Calculated properties

Calculations on the (11-20) face of Zn2LaBaSi2 (space group P-3m1) (8.5 Å film) with DFT (PBEsol) yield a surface energy of 1.13 J/m².
With hybrid DFT (HSE06), we obtain for the (11-20) face of ScS (space group P63/mmc) (7.2 Å film) (remark: doubtful: it includes the strain energy of another functional's geometry) a surface energy of 1.14 J/m².
With hybrid DFT (HSE06), we obtain for the (11-20) face of TlPbRbBr6 (space group P312) (7.5 Å film) a surface energy of 0.04 J/m².
Calculations on the (010) face of CuPtLa2Ge4 (space group Amm2) (10.9 Å film) with hybrid DFT (HSE06) (remark: doubtful: it includes the strain energy of another functional's geometry) yield a surface energy of 1.17 J/m².
Calculations on the (110) face of AgKC2 (space group P4/mmm) (6.0 Å film) with DFT (r2SCAN) yield a surface energy of 0.18 J/m².
With DFT (r2SCAN), we obtain for the (001) face of Sc3SiSe (space group P21/m) (15.1 Å film) a surface energy of 0.88 J/m².
With PET-MAD-S 1.6 (machine-learned potential), we obtain for the (001) face of NbPbF6 (space group Fm-3m) (8.8 Å film) a surface energy of 0.14 J/m².
With MACE-MPA-0 (machine-learned potential), we obtain for the (11-20) face of CoIr3 (space group R-3m) (8.0 Å film) a surface energy of 2.67 J/m².
With HSE03, we obtain for the (100) face of Au2YbSi2 (space group I4/mmm) (10.6 Å film) (remark: doubtful: it includes the strain energy of another functional's geometry) a surface energy of 1.04 J/m².
With SCAN+rVV10, we obtain for the (10-10) face of MnSe (space group P63mc) (14.3 Å film) (remark: not the ground state; doubtful: it includes the strain energy of another functional's geometry) a surface energy of 0.52 J/m².
With BLYP, we obtain for the (10-11) surface of Ni3Si4 (space group R-3m) (9.3 Å film) (remark: doubtful: it includes the strain energy of another functional's geometry) a surface energy of 1.14 J/m².
Calculations on the (110) face of PtIrW2 (space group P4/mmm) (5.8 Å film) with PET-OMat-S (machine-learned potential) yield a surface energy of 3.08 J/m².
With DFT-LDA, we obtain for the (110) face of SnRhRuY (space group F-43m) (4.6 Å film) (remark: doubtful: it includes the strain energy of another functional's geometry) a surface energy of 1.59 J/m².
With hybrid DFT (HSE06), we obtain for the (101) face of PtMo4Ta5 (space group P4/mmm) (9.5 Å film) (remark: doubtful: it includes the strain energy of another functional's geometry) a surface energy of 3.26 J/m².
Calculations on the (100) face of Sc2Ca2Sb2P (space group I4/mmm) (7.2 Å film) with r2SCAN+SOC (remark: doubtful: it includes the strain energy of another functional's geometry) yield a surface energy of 0.71 J/m².
With DFT (PBEsol), we obtain for the (010) face of Pb4S3Se (space group P21/m) (10.5 Å film) a surface energy of 0.47 J/m².
With r2SCAN+SOC, we obtain for the (001) face of BiYLa (space group I4/mmm) (8.9 Å film) (remark: doubtful: it includes the strain energy of another functional's geometry) a surface energy of 0.76 J/m².
Calculations on the (110) face of ZnSc2N (space group Cmcm) (9.3 Å film) with hybrid DFT (HSE06) (remark: doubtful: it includes the strain energy of another functional's geometry) yield a surface energy of 1.78 J/m².
With DFT (r2SCAN), we obtain for the (110) face of Ni4CoFe2 (space group I4/mmm) (3.5 Å film) a surface energy of 2.44 J/m².
With r2SCAN+SOC, we obtain for the (001) surface of Zr2Sn (space group Pnma) (13.7 Å film) (remark: doubtful: it includes the strain energy of another functional's geometry) a surface energy of 1.76 J/m².
Calculations on the (100) face of VZnAgO4 (space group I-4) (12.6 Å film) with DFT (r2SCAN) yield a surface energy of 0.55 J/m².
With r2SCAN+D3(BJ)-ATM, we obtain for the (10-11) face of Be2MgN2 (space group P-3m1) (11.4 Å film) a surface energy of 1.46 J/m².
Calculations on the (010) face of TlCs2Sb (space group P21/m) (7.1 Å film) with rSCAN (remark: doubtful: it includes the strain energy of another functional's geometry) yield a surface energy of 0.22 J/m².
With r2SCAN+D3(BJ)-ATM, we obtain for the (001) face of AlGaHf (space group P4/nmm) (14.0 Å film) a surface energy of 1.87 J/m².
With SevenNet-0 (machine-learned potential), we obtain for the (11-20) face of GdKS2 (space group R-3m) (8.1 Å film) a surface energy of 0.64 J/m².
With DFT (r2SCAN), we obtain for the (100) face of Ga2MoTa2 (space group P4/mbm) (13.4 Å film) a surface energy of 2.67 J/m².
Calculations on the (100) surface of CoPt2Cu (space group I4/mmm) (5.7 Å film) with DFT (PBEsol) yield a surface energy of 2.37 J/m².
With DFT (PBEsol), we obtain for the (100) face of Ac2MgO4 (space group I4/mmm) (3.9 Å film) a surface energy of 0.88 J/m².
With SevenNet-l3i5 (machine-learned potential), we obtain for the (001) face of PdScSi (space group Pnma) (11.2 Å film) a surface energy of 1.59 J/m².
With hybrid DFT (HSE06), we obtain for the (110) face of GaInYLa (space group P4mm) (5.2 Å film) (remark: doubtful: it includes the strain energy of another functional's geometry) a surface energy of 0.92 J/m².
Calculations on the (101) face of Al5Ni4Ta (space group P4/mmm) (11.2 Å film) with DFT (PBEsol) yield a surface energy of 2.47 J/m².
With DFT-LDA, we obtain for the (010) face of NbZr3HfN5 (space group Imm2) (4.5 Å film) (remark: doubtful: it includes the strain energy of another functional's geometry) a surface energy of 1.82 J/m².